At the PBEsol0 level, RhBa4AsBrCl (space group P2/m) (+2% uniaxial strain parallel to [010]) shows a theoretical electronic band gap of 1.93 eV.